alpha-Al2O3 in R-3c, Mg on Al's site next to interstitial Cu, charge -1, spin 1/2, about C3 symmetry, nucleus: Cu with 2 Al at 2.12 to 2.35 Å and 6 O at 2.14 to 2.18 Å, part of the defect, 2.12 Å from the atom with the most spin | HSE06 (remark: not checked against measurements; this charge is never the stable one) | ⁶³Cu NQCC (eQV_zz/h): -6.93 MHz | nuclear quadrupole coupling asymmetry η: 0.00